the Si-O bond-breaking step in the etching of borosilicate glass by aqueous H3PO4 + H3O⁺ (cluster model Si(OH)3-OB(OH)2) (associative reaction path, 1 M etchant as a preformed complex, 3 added explicit waters) was studied in r2SCAN-D4/SMD//B3LYP-D4 (remark: this method missed its lab check), where its Gibbs free energy change from the separated reactants to the product complex at 25 °C equals 18.9 kJ mol⁻¹.
Within r2SCAN meta-GGA, an extra H atom in amorphous Ru80P20 (mean over cells) (remark: this method missed its lab check on diffusion barriers; a learned potential made the glass) is found to have a ZPE correction to Es at the most stable site from H2 gas of 0.03 eV, a zero-point vibrational correction to EP from H2 gas of 0.05 eV and a ZPE contribution to the diffusion activation energy of 0.02 eV.
Within PBE0-D3(BJ)//ωB97X-D3(BJ), the gas-phase oxidative addition Mo(EtCp)2 + Si2H6 → Mo(EtCp)2(SiH3)2 (remark: the same calculation in ωB97M-V missed its lab check on activation energies) is found to have a H(TS) − H(separated reactants) at 298 K on the triplet (S = 1) surface of 30.3 kJ mol⁻¹.
BaTiO3 (perovskite, 8 f.u.) with Al-for-Ti substitution (×1) and interstitial H (×1) (most stable of the configurations tested, unstressed, P1 space group) was studied in HSE06 on r2SCAN+rVV10 geometries (remark: not checked against measurements), where its calculated energy band gap equals 3.49 eV.
The band of the O-H stretch of hydrogen-bonded OH bonded to Si (the higher in wavenumber of 2 such; 2 modes per cell) at the reacting site before the step O-H* + (O)2Hf(C5H5)(NMe2)* → (O)3Hf(C5H5)* + HNMe2 (earlier: HfCp(NMe2)3 binds at O-H and loses NMe2 as HNMe2, then the grafted group loses NMe2 as HNMe2 to another O-H) on OH-terminated amorphous SiO2 (4.1 OH nm⁻²) (computational cell 1.5 nm² in area) was studied in rev-vdW-DF2 (remark: not checked against measurements; one small patch, and a learned potential made the glass), where its IR band intensity per simulation cell (electric field along the surface normal) equals 25 km/mol.
The etch step (*NH)2(*O)Si(OH) + HF(g) + NH3(g) → (*NH)(*O)SiF(OH) + *NH2 + NH3(g) (HF breaking the Si-N back bond, with NH3 as the proton's relay) on amorphous Si2N2O with 1.7 × 10¹⁴ NH2/cm², 3.4 × 10¹⁴ OH/cm² and 3.4 × 10¹⁴ NH/cm² (Si center, neighbors before reaction O (1.62 Å), O (1.66 Å), N (1.70 Å) and N (1.73 Å), scission of the 1.73 Å bond, 1.18 nm² cell) was studied in r2SCAN+rVV10 (remark: a proton is already shared or passed in the adsorbed state; one patch of a glass that a learned potential made; one site of one small amorphous model; the surface is metastable, as it has a lower form), where its barrier ZPE correction (referenced to the adsorbed initial state) equals 0.02 eV and its zero-point energy correction to the co-adsorption energy of the two reactant molecules equals 0.22 eV.
A Zn atom (neighbours O at 1.86 and 1.89 Å; nearest metal Ga at 2.79 Å; 1.39 Å from the defect) at an O vacancy with one H 3.9 Å away (charge 0; as H on metal; the missing O was bonded to 2 Ga and 1 Zn; the metals nearest to the vacant site are Zn at 1.4 Å, Ga at 1.9 Å, Ga at 2.3 Å, Zn at 3.1 Å and Zn at 3.7 Å) in amorphous indium gallium zinc oxide with an atomic ratio of In:Ga:Zn = 1:3:2 was studied in LAK on r2SCAN geometries (remark: not checked against measurements; a learned potential made the glass; the isotropic part lacks core polarization; this form is never the stable one in HSE06), where its ⁶⁷Zn isotropic hyperfine parameter A_iso equals 171 MHz, its smallest-magnitude principal value of the ⁶⁷Zn hyperfine tensor equals 157 MHz, its ⁶⁷Zn hyperfine tensor eigenvalue of second-largest magnitude equals 165 MHz and its principal ⁶⁷Zn hyperfine coupling constant of largest magnitude equals 191 MHz.
Within r2SCAN meta-GGA, a Zn substitutional on Hf in HZO (Pc) (M_tot = 0 μ_B at q = 0, M_tot = 1 μ_B at q = -1) (remark: one charge is never the lowest (negative U)) is found to have a total mass-weighted distortion ΔQ (0/-1) of 6.18 amu^½ Å and a maximum atomic displacement between charge states 0 and -1 of 1.01 angstrom.
A Zn atom (neighbours O at 1.96, 2.00 and 2.02 Å; H at 1.65 Å; nearest metal Zn at 2.93 Å; 1.65 Å from the defect) at interstitial H (charge -1; as H on metal; nearest metals Zn at 1.7 Å, Zn at 1.7 Å, Zn at 3.2 Å, Ga at 3.3 Å and Ga at 3.3 Å) in amorphous Ga-Zn oxide (Ga:Zn = 1:1) was studied in LAK on r2SCAN geometries (remark: such values missed their lab check; a learned potential made the glass; usually not the lowest form at this charge), where its ⁶⁷Zn NQCC (C_Q) equals 15.7 MHz and its electric field gradient asymmetry parameter equals 0.48.
A vacant Ga site adjacent to a B substitutional on Ga in cubic gallium arsenide (charge -1, spin 1, about Cs symmetry, nucleus: As with 4 Ga at 2.45 to 2.48 Å, 6.87 Å from the atom with the most spin, mean of 2 alike) was studied in DD-PBE0 on HSE06 geometries (remark: the isotropic part lacks core polarization), where its ⁷⁵As isotropic hfcc equals 6.85 MHz and its axial component T of the As-75 hyperfine tensor (A∥ = a_iso + 2T) equals 8.44 MHz.
Within HSE06 on r2SCAN geometries, an O atom (bonded to 4 Zn; 3.48 Å from the defect) at interstitial H (charge +1; as a hydroxyl; nearest metals Zn at 2.4 Å, Zn at 2.5 Å, Zn at 2.6 Å, Ga at 2.9 Å and Zn at 3.2 Å) in amorphous indium gallium zinc oxide with an atomic ratio of In:Ga:Zn = 2:1:3 (remark: such values missed their lab check; a learned potential made the glass; includes a lasting rearrangement of the glass) is found to have a ¹⁷O NMR quadrupolar coupling parameter C_Q of 2.69 MHz.
SiHCl3* → SiCl3* + H* on Ni/Si-terminated NiSi(111) with 1.7 preadsorbed CH2CHCH2 per nm² (slab area 1.16 × 10⁻¹⁴ cm² per cell) was studied in harmonic transition-state theory on RPBE//rev-vdW-DF2 (remark: any barrier to entering the layer is left out; may be too fast, as any rise to the separated fragments isn't counted), where its log10 of the reactive sticking coefficient at 300 °C, neglecting site blocking by the layer equals -10.4.
Within HSE06 hybrid DFT, a Ti substitutional on Si adjacent to a Si-on-C antisite defect in 4H-silicon carbide (4H polytype, charge +3, spin 1/2, on the quasi-cubic site of C and the quasi-cubic site of Si, about Cs symmetry, nucleus: Si with 4 C at 1.81 to 1.93 Å, 1 Ti at 2.29 Å and 3 Si at 2.41 to 2.45 Å, part of the defect, 2.29 Å from the atom with the most spin) (remark: the ground state is unsure) is found to have a net spin within the atom's Voronoi cell of 0.003 electrons, a spin-up minus spin-down p occupation in the atom's PAW sphere of -0.001 electrons and a d-orbital spin population in the atom's PAW sphere of 0.001 electrons.
a single Cu atom adsorbed on Al(111) at a biaxial strain of −1.5% was studied in transition-state theory on RPBE with r2SCAN+rVV10's prefactor (remark: not checked against measurements; the prefactor is assumed, and may be tenfold off), where its rate per path of the adatom exchange mechanism with a surface-layer atom at 25 °C equals 1000 s⁻¹, its rate per path of the adatom exchange mechanism with a surface-layer atom at 100 °C equals 78000 s⁻¹, its rate per path of the adatom exchange mechanism with a surface-layer atom at 250 °C equals 1.1e+07 s⁻¹ and its rate per path of the adatom exchange mechanism with a surface-layer atom at 400 °C equals 1.7e+08 s⁻¹.
An N atom (in C9H24HfN3; bonded to 2 C and Hf; accepting an H bond from O; one of 3 alike) of the adsorbed product of the step O-H* + Hf(NEtMe)4 → O-Hf(NEtMe)3* + HNEtMe on hydroxylated hexagonal La2O3(0001), with 10.0 OH per nm² (coverage 0.83 per nm²) was studied in r2SCAN ΔSCF on r2SCAN+rVV10 geometries (remark: its lab check passed, but had no case like this; one of several forms of this termination; the surface is metastable, as it has a lower form; the product may have lower forms; a little less sure, as it converged slowly), where its N 1s core ionization energy (relative to the vacuum level of the surface with no adsorbate, calibrated using one experimental peak) equals 401.24 eV.
Within PBEsol ΔSCF on HSE06 geometries, a Si atom (bonded to 3 C at 1.84 to 1.87 Å and 1 O at 1.84 Å; 1.9 Å from the defect's centre; 2.3 Å into the 4H-SiC from the interface) at a C vacancy (charge +2; 2.2 Å into the 4H-SiC from the interface) in a stack of SiO2 film on (11-20)-oriented 4H-SiC (remark: atoms' shifts narrowly missed their lab check; one small model of the interface; atoms move off their sites; a final state kept from drawing electrons into an empty level; the frozen core made Si's shifts 12% too large in test molecules) is found to have a shift in the silicon 2p core-electron binding energy from its mean inside the pristine 4H-SiC of 1.66 eV, an initial-state contribution to the Si 2p core-level shift relative to the mean line position inside defect-free 4H-SiC of 1.55 eV and a core-hole relaxation contribution to the Si 2p chemical shift vs. the defect-free 4H-SiC interior average of 0.11 eV.